the reaction Rh(acac)(CO)2(g) + 1/2 H2(g) → Rh(s) + CH3CCH(g) + CH2CO(g) + 2 CO(g) + H2O(g), acac: acetylacetonate; CCSD(T) with measured sublimation enthalpies; reaction enthalpy at 298 K 3.28 eV
reaction TiBr4(g) + 13 AlH(CH3)2(g) → Al3Ti(s) + 6 Al(CH3)3(g) + 4 Al(CH3)2Br(g) + 13/2 H2(g); CCSD(T) with measured sublimation enthalpies and rev-vdW-DF2's formation energy of the solid; reaction enthalpy at 298 K -7.81 eV
reaction NbCp(CO)4(g) + 2 SiHCl3(g) + 17/6 H2(g) → NbSi2(s) + 5/3 CH3CCH(g) + 4 CO(g) + 6 HCl(g); ωB97M(2) with measured sublimation enthalpies and rev-vdW-DF2's formation energy of the solid (remark: the same calculation in ωB97M-V missed its lab check); reaction enthalpy at 298 K 7.17 eV
reaction Ru(C2H5)Cp(CO)2(g) + 2 H2(g) → Ru(s) + 7/2 C2H4(g) + 2 CO(g); ωB97M(2) with measured sublimation enthalpies (remark: the same calculation in ωB97M-V missed its lab check); reaction enthalpy at 298 K 2.30 eV
reaction MoH2Cp2(g) + 7 SiHCl3(g) → MoSi2(s) + 5 SiCl4(g) + 5 C2H2(g) + 4 H2(g) + HCl(g); CCSD(T) with measured sublimation enthalpies and rev-vdW-DF2's formation energy of the solid; reaction enthalpy at 298 K 8.13 eV
reaction Mo(N(CH3)2)4(g) + 8/3 AlH3(N(CH3)3)(g) → Mo(s) + 8/3 AlH2(N(CH3)2)(g) + 8/3 N(CH3)3(g) + HN(CH3)2(g) + 1/2 H2(g) + 1/6 N2(g) + 2/3 CH4(g); ωB97M(2) with measured sublimation enthalpies (remark: the same calculation in ωB97M-V missed its lab check); reaction enthalpy at 298 K -1.09 eV
reaction 1/3 Al(C2H5)3(g) + IrCl(CO)3(g) → Ir(s) + 1/3 AlCl3(g) + 1/2 C2H4(g) + 1/2 C2H6(g) + 3 CO(g); ωB97M(2) with measured sublimation enthalpies (remark: the same calculation in ωB97M-V missed its lab check); reaction enthalpy at 298 K 0.85 eV
reaction 3 Al(CH3CH(CH2)CH3)3(g) + TaCp(CO)4(g) → Al3Ta(s) + CpH(g) + 4 CH3CH(CH3)CH3(g) + 5 CH3C(CH2)CH3(g) + 4 CO(g); ωB97M(2) with measured sublimation enthalpies and rev-vdW-DF2's formation energy of the solid (remark: the same calculation in ωB97M-V missed its lab check); reaction enthalpy at 298 K 2.73 eV
reaction Pt(MeCp)(CH3)3(g) + H2(g) → Pt(s) + cyclo[C(CH2)CHCHCHCH](g) + 3 CH4(g); CCSD(T) with measured sublimation enthalpies; reaction enthalpy at 298 K -2.04 eV
reaction Ru(acac)3(g) + 1/3 Si3H8(g) → RuSi(s) + 17/6 CH3CHO(g) + 37/12 C2H4(g) + 19/6 CO(g), acac: acetylacetonate; ωB97M-V with measured sublimation enthalpies and rev-vdW-DF2's formation energy of the solid (remark: this method missed its lab check); reaction enthalpy at 298 K 2.64 eV
reaction 5 Ni(CH2CHCH2)2(g) + 3/2 [AlCl3]2(g) → Ni5Al3(s) + 11/2 C2H4(g) + 19/2 C2H2(g) + 9 HCl(g); ωB97M(2) with measured sublimation enthalpies and rev-vdW-DF2's formation energy of the solid (remark: the same calculation in ωB97M-V missed its lab check); reaction enthalpy at 298 K 28.63 eV
reaction Co(EtCp)2(g) + Si2H6(g) → CoSi2(s) + 2 cyclo[C(CHCH3)CHCHCHCH](g) + 4 H2(g); ωB97M-V with measured sublimation enthalpies and rev-vdW-DF2's formation energy of the solid (remark: this method missed its lab check); reaction enthalpy at 298 K -0.29 eV
the reaction 6 Pt(CH3)2(cod)(g) + 5 SiHCl3(g) → Pt6Si5(s) + 6 CH2CHCCH(g) + 12 C2H2(g) + 7 H2(g) + 12 CH3(g) + 15 HCl(g), cod: 1,5-cyclooctadiene; ωB97M-V with measured sublimation enthalpies and rev-vdW-DF2's formation energy of the solid (remark: this method missed its lab check); reaction enthalpy at 298 K 60.59 eV
reaction Sc(MeCp)3(g) + 3 Al(CH3)3(g) → Al3Sc(s) + 3 cyclo[C(CH2)CHCHCHCH](g) + 9/2 C2H4(g) + 6 H2(g); ωB97M(2) with measured sublimation enthalpies and rev-vdW-DF2's formation energy of the solid (remark: the same calculation in ωB97M-V missed its lab check); reaction enthalpy at 298 K 10.14 eV
reaction 7/6 Al(CH3)3(g) + TiI4(g) → TiAl(s) + 1/6 AlI3(g) + 7/2 CH3I(g); CCSD(T) with measured sublimation enthalpies and rev-vdW-DF2's formation energy of the solid; reaction enthalpy at 298 K 3.00 eV
reaction 4 Ir(acac)3(g) + 5 SiHCl3(g) + 23 H2(g) → Ir4Si5(s) + 12 CH3CHCH2(g) + 12 CH2CO(g) + 15 HCl(g) + 12 H2O(g), acac: acetylacetonate; ωB97M(2) with measured sublimation enthalpies and rev-vdW-DF2's formation energy of the solid (remark: the same calculation in ωB97M-V missed its lab check); reaction enthalpy at 298 K 18.03 eV
reaction Ir(EtCp)(cod)(g) + 3/2 Al(CH3)2Cl(g) → IrAl(s) + 1/2 AlCl3(g) + cyclo[C(CCH2)CHCHCHCH](g) + 4 C2H4(g) + 1/4 C2H2(g) + 5/2 CH3(g), cod: 1,5-cyclooctadiene; CCSD(T) with measured sublimation enthalpies and rev-vdW-DF2's formation energy of the solid; reaction enthalpy at 298 K 7.80 eV
reaction Ni(dmap)2(g) + 2 SiH4(g) → NiSi2(s) + 2 CH3CHCHN(CH3)CH3(g) + 3 H2(g) + 2 H2O(g), dmap: 1-dimethylamino-2-propoxide; ωB97M-V with measured sublimation enthalpies and rev-vdW-DF2's formation energy of the solid (remark: this method missed its lab check); reaction enthalpy at 298 K -1.33 eV
reaction 3 Ir(CH2CHCH2)3(g) + 5/2 Si2H6(g) → Ir3Si5(s) + 9 CH3CHCH2(g) + 3 H2(g); CCSD(T) with measured sublimation enthalpies and rev-vdW-DF2's formation energy of the solid; reaction enthalpy at 298 K -12.01 eV
reaction TaCp(CO)4(g) + 2 SiH4(g) → TaSi2(s) + 5/3 CH3CHCH2(g) + 4 CO(g) + 3/2 H2(g); CCSD(T) with measured sublimation enthalpies and rev-vdW-DF2's formation energy of the solid; reaction enthalpy at 298 K -0.67 eV
reaction Ni(Me-amd)2(g) + 3 SiH2Cl2(g) → NiSi(s) + 2 CH3NC(CH3)NCH2(g) + 2 SiHCl3(g) + 3 H2(g), Me-amd: N,N'-dimethylacetamidinate; CCSD(T) with measured sublimation enthalpies and rev-vdW-DF2's formation energy of the solid; reaction enthalpy at 298 K 0.47 eV
reaction 1/2 [Cu(iPr-amd)]2(g) + 3/2 [AlCl3]2(g) + 11/2 H2(g) → CuAl2(s) + AlH2(iPr-amd)(g) + 9 HCl(g), iPr-amd: N,N'-diisopropylacetamidinate; ωB97M(2) with measured sublimation enthalpies and rev-vdW-DF2's formation energy of the solid (remark: the same calculation in ωB97M-V missed its lab check); reaction enthalpy at 298 K 9.94 eV
the reaction 2 Ru(chd)(CO)3(g) + 3 SiH3N(CH3)2(g) → Ru2Si3(s) + 2 C6H6(g) + 3 CH3NCH2(g) + 6 CO(g) + 8 H2(g), chd: 1,3-cyclohexadiene; ωB97M-V with measured sublimation enthalpies and rev-vdW-DF2's formation energy of the solid (remark: this method missed its lab check); reaction enthalpy at 298 K 2.87 eV
reaction Co(acac)3(g) + SiCl4(g) + 7/2 H2(g) → CoSi(s) + 6 C2H4(g) + 3 CO2(g) + 4 HCl(g), acac: acetylacetonate; ωB97M(2) with measured sublimation enthalpies and rev-vdW-DF2's formation energy of the solid (remark: the same calculation in ωB97M-V missed its lab check); reaction enthalpy at 298 K 5.58 eV
conversion of gas-phase Ni(PF3)4 to solid elemental nickel and 4 equiv of PF3 gas; CCSD(T) with measured sublimation enthalpies; reaction enthalpy at 298 K 1.87 eV
reaction of gaseous WCl6 with 7/2 SiH3N(CH3)2(g) to give solid WSi2, 3/2 SiCl4(g), 7/2 HN(CH3)2(g) and 7/2 H2(g); ωB97M(2) with measured sublimation enthalpies and rev-vdW-DF2's formation energy of the solid (remark: the same calculation in ωB97M-V missed its lab check); reaction enthalpy at 298 K -4.59 eV
reaction 2 TaCl5(g) + 6 [Al(CH3)2Cl]2(g) → Ta2Al(s) + 11 Al(CH3)Cl2(g) + 13 CH3(g); CCSD(T) with measured sublimation enthalpies and rev-vdW-DF2's formation energy of the solid; reaction enthalpy at 298 K 25.76 eV
reaction Ta(CH3)3Cl2(g) + 5 AlI3(g) → Ta(s) + 3 Al(CH3)I2(g) + 2 AlClI2(g) + 5/2 I2(g); CCSD(T) with measured sublimation enthalpies; reaction enthalpy at 298 K 3.50 eV
the reaction TiCpCl3(g) + 21/2 SiH2Cl2(g) → TiSi2(s) + CpH(g) + 7 SiHCl3(g) + 3/2 SiCl2(g) + 13/2 H2(g); CCSD(T) with measured sublimation enthalpies and rev-vdW-DF2's formation energy of the solid; reaction enthalpy at 298 K 2.03 eV
reaction TiBr4(g) + 9/2 SiH2Cl2(g) → TiSi(s) + 3 SiHCl3(g) + 1/2 SiBr2(g) + 3/2 H2(g) + 3 HBr(g); CCSD(T) with measured sublimation enthalpies and rev-vdW-DF2's formation energy of the solid; reaction enthalpy at 298 K 2.41 eV
reaction CoH(PF3)4(g) + 1/2 AlCl3(g) → Co(s) + 1/2 AlCl(g) + 4 PF3(g) + HCl(g); ωB97M-V with measured sublimation enthalpies (remark: this method missed its lab check); reaction enthalpy at 298 K 2.52 eV